Relaxed structures from a DFT study of P on In's site near the interface of Al2O3 on In-terminated InP(001)

They can include metastable forms and reference structures, such as a clean host or a free molecule. Learned potentials proposed many of the starting structures, and made any amorphous part.

A periodic cell (Al116H4In111O196P97, charge +1, net moment 1 μB), relaxed in HSE06:
524
Lattice="11.8136 11.8136 0 -11.8136 11.8136 0 0.3338 0.4991 31.6408" pbc="T T T"
O -4.247 10.596 0.011
O 7.576 10.601 0.024
In 0.407 11.931 0.007
In -5.419 17.413 0.024
In -5.381 5.631 0.069
In -11.4 11.932 0.06
In -2.83 3.05 0.236
In -0.238 6.208 0.191
In -0.199 18.018 0.203
In 2.704 3.246 0.252
In -2.81 14.872 0.264
In 2.714 15.065 0.261
In -5.815 11.869 0.37
In 6.001 11.871 0.367
In -2.978 9.13 0.686
In 8.849 9.125 0.67
In 2.887 9.1 0.884
In -8.909 9.135 0.972
P 4.48 4.668 1.574
P 4.485 16.499 1.583
P -1.521 4.628 1.749
P 7.295 7.407 1.716
P -1.289 10.697 1.747
P -4.422 13.534 1.704
P 7.386 13.535 1.703
P 1.48 1.661 1.827
P -4.515 7.428 1.773
P 1.384 7.411 1.83
P 10.521 10.695 1.761
P 1.474 13.459 1.802
P -1.498 16.448 1.756
P 1.399 19.23 1.856
P 4.494 10.621 1.982
P -7.295 10.659 2.042
In -0.019 3.153 3.219
In 3.057 6.06 3.216
In -0.023 9.095 3.24
In -2.873 12.048 3.184
In 8.933 12.049 3.185
In -5.934 15.024 3.164
In -0.004 14.956 3.215
In 5.875 15.029 3.163
In -2.991 17.886 3.247
In 3.068 17.876 3.237
In -2.985 6.072 3.271
In -5.861 8.976 3.325
In 5.946 8.959 3.274
In -0.023 20.906 3.253
In -8.887 12.113 3.398
In 2.926 12.093 3.36
P -1.489 1.716 4.748
P -4.461 4.609 4.747
P 1.524 4.608 4.685
P -1.473 7.574 4.709
P -4.351 10.542 4.686
P 7.448 10.523 4.659
P -1.485 13.534 4.743
P 4.484 13.545 4.736
P -4.455 16.425 4.735
P 1.525 16.417 4.687
P -1.484 19.381 4.704
P -7.399 7.582 4.79
P 4.419 7.575 4.759
P -10.328 10.521 4.778
P 1.483 10.526 4.76
P -7.32 13.562 4.76
In -0.006 0.215 6.2
In -2.961 3.165 6.224
In 2.977 3.181 6.223
In -5.893 6.109 6.23
In 0.046 6.11 6.155
In 5.922 6.108 6.214
In -2.915 9.072 6.195
In 2.964 9.076 6.227
In 8.884 9.064 6.184
In -5.846 12.015 6.176
In -0.001 12.036 6.191
In 5.96 12.002 6.151
In -2.957 14.985 6.22
In 2.977 14.981 6.213
In 0.038 17.917 6.153
In -8.857 9.076 6.266
P 1.496 1.687 7.68
P -1.448 4.654 7.665
P 4.445 4.652 7.707
P -4.409 7.614 7.681
P 1.485 7.592 7.684
P 7.399 7.605 7.678
P 10.344 10.537 7.683
P -7.341 10.57 7.692
P -1.462 10.558 7.687
P 4.464 10.562 7.669
P -4.411 13.499 7.708
P 1.49 13.507 7.68
P 7.392 13.477 7.693
P -1.455 16.472 7.674
P 4.436 16.455 7.706
P 1.471 19.383 7.704
In 0.02 3.169 9.144
In -2.916 6.142 9.136
In 0.011 9.081 9.146
In 2.979 12.036 9.141
In 2.969 6.131 9.157
In -5.873 9.089 9.17
In 5.922 9.081 9.151
In -8.831 12.045 9.162
In -2.92 12.034 9.175
In 8.881 12.013 9.162
In -5.882 14.997 9.17
In 0.019 14.994 9.152
In 5.925 14.98 9.155
In 2.961 17.919 9.179
In -2.93 17.951 9.153
In -0.017 20.865 9.163
P 1.476 4.674 10.631
P -1.453 7.61 10.645
P 4.457 7.593 10.641
P 7.401 10.54 10.649
P 1.473 10.579 10.622
P 4.437 13.52 10.64
P 10.368 13.495 10.631
P 7.42 16.475 10.613
P 4.465 19.394 10.632
P 1.482 22.352 10.606
P -4.392 10.563 10.665
P -7.368 13.543 10.656
P -1.445 13.525 10.655
P -4.416 16.501 10.655
P 1.472 16.462 10.677
P -1.486 19.405 10.69
In 2.929 9.061 12.043
In 2.966 3.235 12.104
In 0.003 6.126 12.126
In -2.906 9.086 12.132
In 11.826 11.991 12.102
In -5.857 12.082 12.107
In 0.028 12.053 12.142
In 5.963 12.077 12.084
In -2.916 15.03 12.101
In 2.959 14.978 12.128
In 8.914 15.018 12.072
In 5.966 17.947 12.115
In 2.943 20.857 12.053
In 5.928 6.152 12.166
In 8.818 9.048 12.162
In 0.003 17.938 12.17
P 1.498 1.708 13.521
P -7.374 10.53 13.465
P 4.424 10.554 13.455
P -1.439 4.63 13.623
P -4.346 7.583 13.625
P 1.451 7.656 13.596
P 10.325 10.517 13.6
P -1.463 10.592 13.638
P -4.399 13.605 13.59
P 7.449 13.568 13.556
P 4.47 16.457 13.576
P 1.498 19.434 13.628
P 4.399 4.725 13.651
P 7.358 7.608 13.747
P 1.488 13.528 13.669
P -1.474 16.459 13.672
In -8.796 12.041 14.905
In -5.855 9.158 14.951
In 3.079 12.026 14.982
In 8.904 12.08 15.028
In 5.95 15 15.049
In 2.988 17.913 15.041
In 0.044 3.115 15.062
In -2.86 6.115 15.14
In 2.868 6.198 15.108
In -0.057 9.048 15.118
In 5.841 9.24 15.061
In -2.95 12.111 15.068
In -5.931 15.028 15.078
In -0.058 20.837 15.109
In 0.005 15.008 15.181
In -2.936 17.899 15.202
P -7.186 13.274 16.443
P 4.588 19.388 16.435
P 1.391 22.55 16.379
P 1.54 4.579 16.539
P -4.597 10.779 16.463
P 7.278 10.773 16.483
P 4.68 13.301 16.465
P 4.216 7.876 16.646
P 1.555 10.588 16.559
P 10.429 13.414 16.603
P 7.429 16.414 16.626
P 1.557 16.491 16.602
P -1.355 7.52 16.718
P -1.45 13.467 16.668
P -4.54 16.492 16.684
P -1.333 19.248 16.729
In 2.944 20.919 17.441
In -3.065 9.137 17.535
In 8.812 9.101 17.528
In -8.764 14.716 17.679
In 3.047 14.728 17.66
P 2.734 9.164 17.765
In -5.524 6.436 17.968
In 6.117 6.581 18.015
In 8.799 14.725 18.055
In 0.335 0.436 18.196
In -0.328 5.289 18.213
In 0.249 12.268 18.222
In -3.066 14.852 18.159
O 1.637 8.203 18.278
In 0.456 17.971 18.449
O 1.486 19.745 18.38
In -5.795 12.163 18.453
In 6.1 12.159 18.451
O -4.556 8.103 18.621
O 7.244 8.166 18.606
O 1.505 2.029 18.822
O 1.512 13.804 18.797
H -1.934 4.124 18.9
O 3.377 9.942 18.898
O -4.074 13.232 19.13
O 7.811 13.212 19.158
O -7.391 15.128 19.181
O 4.42 15.11 19.166
H -2.224 15.905 19.241
O -9.146 10.133 19.3
O -3.269 10.233 19.379
O 8.728 10.193 19.352
O 3.509 6.053 19.657
O 4.325 12.482 19.706
O 3.397 17.796 19.682
Al 0.811 8.267 19.835
O -6.224 10.246 19.819
O -7.514 12.498 19.757
Al 1.321 20.793 19.766
Al -4.737 9.289 19.934
O 5.847 10.373 19.944
O 0.711 16.4 19.905
O 0.736 4.57 19.962
Al 4.643 4.813 20.014
O -0.656 9.191 19.952
Al 7.253 9.31 19.973
Al 4.591 16.608 20.011
O -5.689 17.628 19.988
O 6.071 17.607 19.972
O -0.289 11.664 20.122
O 11.557 11.791 20.117
O -0.37 21.154 20.054
Al 1.128 14.72 20.247
Al 1.141 2.887 20.308
Al -1.811 10.649 20.335
Al -7.869 10.849 20.322
Al 4.161 10.836 20.299
Al 10.144 10.649 20.363
O -0.092 18.754 20.645
Al 4.375 14.01 20.741
O -0.043 7.011 20.765
Al -7.447 14.038 20.763
O 2.229 8.323 20.92
Al -3.874 13.228 20.942
O -0.423 2.466 21.012
Al 7.979 13.218 20.975
O -0.422 14.248 20.954
Al 3.162 6.844 21.128
O -5.579 13.985 21.129
O 6.248 13.956 21.122
Al 3.083 18.61 21.15
O 2.274 20.133 21.113
O 2.599 14.73 21.244
O 2.618 2.944 21.279
O -2.316 12.27 21.298
Al 0.5 5.494 21.413
O -4.711 8.231 21.413
O 7.218 8.219 21.409
O 9.537 12.254 21.353
Al 0.45 17.302 21.386
Al -5.636 6.687 21.538
Al -0.843 20.146 21.538
Al 6.243 6.717 21.55
Al -1.023 8.38 21.6
O -7.038 15.842 21.607
O 4.762 15.796 21.593
O -2.359 9.626 21.706
O -3.29 14.872 21.664
O 8.535 14.886 21.662
O -2.245 21.376 21.668
O 3.144 10.624 21.808
Al -0.474 12.597 21.781
Al 11.358 12.619 21.823
O -8.666 10.664 21.981
Al -1.56 3.27 22.138
O 2.164 5.684 22.096
O -4.531 11.944 22.125
Al -1.562 15.055 22.097
Al -5.117 15.482 22.119
Al 6.672 15.467 22.116
O 2.107 17.451 22.131
O 4.59 7 22.151
O 7.326 11.95 22.163
O 4.53 18.721 22.153
O 4.277 12.884 22.311
O -7.546 12.967 22.347
O -0.9 4.92 22.363
O -0.884 16.679 22.379
Al 2.098 9.269 22.452
O 1.214 12.701 22.509
Al 3.095 4.121 22.616
O 0.285 9.094 22.613
O -10.59 12.75 22.555
Al 3.059 15.883 22.607
O -4.858 17.243 22.552
O 6.918 17.238 22.55
Al 2.157 21.076 22.629
O -2.067 7.391 22.66
Al -3.47 8.594 22.75
O -1.953 19.192 22.669
Al -3.338 20.381 22.747
O 0.346 20.863 22.711
Al -5.87 12.888 22.801
Al 5.951 12.858 22.803
Al -2.907 11.49 23
Al 8.95 11.49 23.042
Al -8.984 12.148 23.01
Al 2.812 12.076 22.964
O -1.02 11.475 23.191
O 10.845 11.466 23.235
O -0.853 14.092 23.405
O -0.854 2.327 23.458
Al -1.578 6.018 23.642
O -5.311 14.491 23.564
O 6.497 14.464 23.558
Al -1.52 17.812 23.64
O 2.802 8.13 23.66
O 1.601 3.781 23.766
O 1.595 15.529 23.766
O 2.884 19.933 23.797
O 4.165 4.863 23.858
O -3.359 9.988 23.929
O 8.505 9.964 23.933
Al -0.063 10.263 23.936
Al 1.021 13.835 23.929
O 4.146 16.588 23.853
Al 1.022 2.079 23.966
Al 3.812 6.659 23.983
Al 3.794 18.39 23.965
Al -0.034 22.042 23.997
O -4.28 7.697 24.097
O 1.786 10.417 24.06
O -3.025 12.924 24.14
O -4.248 19.5 24.064
Al -4.539 5.974 24.236
O 8.818 12.92 24.169
Al -4.433 17.781 24.214
O 1.799 22.18 24.229
O -2.879 5.168 24.436
O -2.825 16.956 24.432
O -9.055 13.124 24.526
O 2.767 13.068 24.488
O -0.101 6.38 24.559
O 6.135 12.228 24.565
O -5.696 12.253 24.556
O -0.075 18.167 24.593
Al 7.308 13.536 24.794
Al -4.517 13.552 24.797
Al 1.177 5.135 24.898
Al 1.176 16.896 24.883
O 5.239 18.622 24.954
O 5.161 6.9 25.079
Al 2.361 9.062 25.103
Al -1.551 13.436 25.072
Al 10.267 13.464 25.122
Al 2.406 20.821 25.253
O 0.237 1.464 25.427
O 2.617 5.98 25.415
Al 8.113 8.925 25.381
Al -3.679 8.953 25.365
O -0.827 9.584 25.364
O 0.227 13.213 25.381
Al 5.004 16.532 25.413
Al -6.787 16.614 25.416
O -5.013 16.649 25.427
O 6.772 16.594 25.431
O 2.62 17.735 25.395
O -0.8 21.374 25.424
O -5.492 9.589 25.671
O -2.36 7.573 25.766
Al -0.45 7.794 25.845
O 6.325 9.567 25.765
O -2.364 19.373 25.784
Al -3.32 4.111 25.917
O -1.62 15.109 25.944
Al -3.296 15.917 25.909
Al -0.43 19.587 25.89
O -1.621 3.336 25.979
Al -5.829 11.283 26.021
Al 6.006 11.276 26.045
Al 3.628 13.324 26.029
Al -6.419 8.16 26.119
Al -8.176 13.361 26.051
O 4.53 14.912 26.125
O -7.269 14.953 26.108
O 1.245 8.362 26.25
O 3.652 9.015 26.224
Al 5.302 8.209 26.325
O -4.034 14.305 26.263
O 7.793 14.297 26.251
O -8.078 8.818 26.365
O 1.268 20.143 26.374
O 1.03 4.351 26.487
O -2.117 12.252 26.464
O 9.724 12.273 26.51
O 1.012 16.12 26.474
O -7.312 11.935 26.702
O 4.528 11.946 26.717
Al -1.531 10.512 26.887
Al 10.31 10.512 26.901
Al 0.715 1.035 27.031
O -3.189 9.683 26.954
O 8.662 9.688 26.961
Al 0.697 12.833 27.005
O 4.552 5.429 27.118
Al 2.622 16.944 27.14
O 4.512 17.24 27.087
Al 2.651 5.177 27.157
Al -2.396 6.603 27.242
O -0.633 6.562 27.18
O 0.227 11.205 27.217
Al -0.444 15.428 27.249
O -0.656 18.346 27.2
O 0.263 23.029 27.243
Al -0.419 3.631 27.26
O -5.202 7.525 27.328
O 6.781 7.482 27.328
O 2.335 13.347 27.277
O -9.469 13.382 27.3
Al -2.419 18.417 27.261
O -3.12 5.027 27.448
O -4.964 12.087 27.372
O 6.871 12.089 27.395
O -3.067 16.802 27.456
Al 2.599 8.264 27.604
Al -3.423 13.01 27.561
Al 8.393 13.049 27.598
Al 2.631 19.976 27.767
Al -6.997 15.546 27.873
Al 4.797 15.556 27.891
O -0.346 13.83 28.039
O -0.334 2.036 28.07
O 2.046 6.579 28.099
O 4.428 7.877 28.138
O 2.005 18.297 28.114
Al 5.748 6.308 28.25
Al -3.969 8.761 28.343
Al 7.919 8.763 28.347
Al 5.598 18.188 28.332
O 3.075 3.903 28.387
O -0.916 9.376 28.38
O 3.052 15.683 28.377
O -0.88 21.189 28.399
Al 0.387 6.181 28.538
Al -6.494 12.319 28.493
Al 5.333 12.339 28.493
O 4.256 19.53 28.529
O -6.978 13.993 28.592
O 4.841 14.005 28.623
O -5.517 16.393 28.568
O 6.214 16.463 28.628
Al 0.356 17.95 28.554
O -2.838 7.384 28.701
O -3.025 14.412 28.736
O 8.674 14.466 28.741
O -0.111 4.492 28.823
O 2.002 9.618 28.752
Al 0.383 10.445 28.774
O -0.143 16.268 28.827
O -2.795 19.187 28.753
O 2.035 21.413 28.84
Al 0.43 22.244 28.786
Al -8.791 13.85 28.935
Al 3.014 13.831 28.914
Al -3.813 15.976 28.919
Al 7.931 16.037 28.926
O -5.364 9.722 28.986
O 6.515 9.685 29.01
O -2.766 12.012 29.006
O 9.069 12.056 29.051
O -8.162 12.03 29.29
O 3.659 12.024 29.273
Al -1.409 13.133 29.368
Al 10.479 13.085 29.401
Al 5.278 8.585 29.552
Al -1.63 8.333 29.701
Al -6.537 8.607 29.668
Al -1.577 20.146 29.725
O -0.163 7.141 29.818
O -3.087 9.465 29.846
O -0.166 11.784 29.85
O -0.136 18.939 29.835
O 8.788 9.485 29.866
Al 3.022 10.562 29.878
Al -4.034 10.999 29.863
Al 7.804 11.003 29.876
O -0.113 23.584 29.875
O 5.927 6.975 29.958
O -5.719 7.064 30.012
Al -8.769 10.58 29.953
O 6.356 12.139 29.96
O -5.455 12.17 29.957
O 1.705 2.206 30.138
O 1.697 13.993 30.122
Al 0.505 3.504 30.187
Al 0.506 15.299 30.187
O -3.706 4.772 30.65
O 4.139 9.375 30.58
O -3.702 16.551 30.635
O -0.971 2.511 30.732
O -7.606 9.474 30.709
O -0.976 14.321 30.738
H -7.582 14.794 30.869
H 4.236 14.806 30.875
O 1.242 4.729 31.232
O 1.246 16.527 31.227
O 2.059 10.847 31.311
O -9.726 10.879 31.387
O -1.374 8.287 31.484
O -1.315 20.114 31.506
